Simulation summary

PBEsol predicts that Nb substituting for Zr (14-fold site) in Zr6Ru5Pd [C2/m] (1 in 12) has a near-Fermi-level density of states (DOS, window half-width ≈ 0.4 eV) of 0.611 states/eV per atom.

r²SCAN+D3(BJ) gives I substituting for Te (site 2 of 3) in Pt4S2Se3Te3 [Pm] (16.7% I) a near-Fermi-level density of states (DOS, window half-width ≈ 0.4 eV) of 0.305 states/eV per atom.

r2SCAN predicts that the (11-20) surface of RuCo2Ni2Al5 [Cm] (6.1 Å film) has a near-Fermi-level density of states (DOS, window half-width ≈ 0.2 eV) of 0.412 states/eV per atom, a spin polarisation near the Fermi level of -14.10 % and a maximum local spin moment of 1.346 Bohr magnetons.

TM predicts that the (010) surface of Cd4HgS3Se2 [Imm2] (10.5 Å film) (remark: doubtful: it includes the strain energy of another functional's geometry) has an E$_{surf}$ of 0.38 J/m^2.